At the r²SCAN level, intermetallic Sc₂Fe₉Ga₈ (R-3m) shows a 3d-projected electron count per Sc site in the occupied bands of 1.9, a mean energy of the filled scandium 3d states measured from the Fermi level of -1.90 eV, a 3d-projected electron count per Fe site in the occupied bands of 6.8, a mean energy of the filled iron 3d states measured from the Fermi level of -2.43 eV, a 4s-projected electron count per Ga site in the occupied bands of 1.2 and a mean energy of the filled gallium 4s states measured from the Fermi level of -6.71 eV. At the r²SCAN level, Y₂Ni₃IrAs₄ (yttrium nickel iridium arsenide) (P-4m2) shows a density of states at the Fermi energy of 0.42 per eV per atom. According to r²SCAN, the 121Sb Mössbauer spectrum of Mn3Cm2Sb3O14 (C2/m) has a site-averaged isomer shift δIS (rel. to InSb) of 8.19 mm/s. At the r²SCAN level, intermetallic Pd₄Pt₇Cu (P-3m1) shows an average volume of palladium atoms by Bader partitioning of 14.1 Å³, an average volume of platinum atoms by Bader partitioning of 15.9 Å³ and an average volume of copper atoms by Bader partitioning of 10.8 Å³. At the r²SCAN level, AuTi₄C₂S (P-6m2) shows a Re(ε) at 633 nm of -2.9 and an optical dielectric constant (imaginary part, 633 nm) of 15. According to r²SCAN, intermetallic Pd₈PtBi₂ (Immm) has a 450 nm reflectance of 61 %, a 550 nm reflectance of 63 %, a 633 nm reflectance of 66 % and a 650 nm reflectance of 67 %. According to r2SCAN+rVV10, InGaF₄ (indium gallium fluoride) (C2/c) has a 4p-projected electron count per Ga site in the occupied bands of 0.6, a VBM-referenced center of mass of the occupied Ga 4p partial DOS of -6.30 eV, a 2p-projected electron count per F site in the occupied bands of 5.5 and a VBM-referenced center of mass of the occupied F 2p partial DOS of -5.02 eV. According to r²SCAN, CuAuF₄ (copper gold fluoride) (I4/mcm) has a magnetic moment at the Cu site of 0.37 μB and a magnetic moment at the Au site of -0.23 μB. At the r²SCAN level, intermetallic Cs₂HgPb (Cmcm) shows a r2SCAN Eg w/o SOC of 0.59 eV. At the r²SCAN level, L12 Ir₃Ti shows an average volume of titanium atoms by Bader partitioning of 8.3 Å³ and an average volume of iridium atoms by Bader partitioning of 16.3 Å³. At the r²SCAN level, intermetallic Au₄InGaBi₂ (P2/m) shows an average volume per atom of 23 Å3/atom. According to r2SCAN+rVV10, OsCl2F2 (Cmmm) has an elastic tensor component C11 of 25.5 GPa, an elastic tensor component C12 of 15.4 GPa, an elastic tensor component C13 of 15.3 GPa, an elastic tensor component C22 of 30.9 GPa, an elastic tensor component C23 of 21.4 GPa and an elastic tensor component C33 of 147 GPa.